Calculated properties

transition-state theory on rev-vdW-DF2//r2SCAN+rVV10 run on silanol-terminated SiO2(101) in the α-cristobalite structure, α_OH = 4.9 OH/nm² (single silanols only), reaction O-Co(EtCp)* + H2O → O-Co(OH)* + EtCpH (co-reactant's ligand exchange; following O-H* + Co(EtCp)2 → O-Co(EtCp)* + EtCpH; the grafted Co is bonded to one O and one OH of the surface), cell cross-section 1.63 nm² parallel to the surface (remark: r2SCAN+rVV10 missed its lab check on barriers; a spin crossing wasn't calculated; the products lie above the transition state) finished: base-10 logarithm of the per-site rate (s⁻¹, per free site) of barrier crossing from the gas at 1 Torr and 300 °C = -0.3, base-10 logarithm of the per-site rate (s⁻¹, per free site) of barrier crossing from the gas at 1 Torr and 400 °C = 0.0
transition-state theory on HSE06-D3(BJ)//r2SCAN+rVV10 run on Ge(100)-(2×1):H with one H per dimer atom, etch step (*Ge)2(*GeH)GeCl + HF(g) → (*Ge)2GeClF + *GeH2 (HF breaking the Ge-Ge dimer bond), computational cell spanning 1.28 nm² in the surface plane (remark: r2SCAN+rVV10 missed its lab check on barriers) finished: log10 reaction rate (s⁻¹ per free site, from gas, 1 Torr, 25 °C) = -17.7, log10 reaction rate (s⁻¹ per free site, from gas, 1 Torr, 250 °C) = -8.7, log10 reaction rate (s⁻¹ per free site, from gas, 1 Torr, 600 °C) = -3.8, log10(k/s⁻¹) for barrier crossing from the adsorbed state at 25 °C = -13.1, log10(k/s⁻¹) for barrier crossing from the adsorbed state at 250 °C = -2.1, log10(k/s⁻¹) for barrier crossing from the adsorbed state at 600 °C = 3.7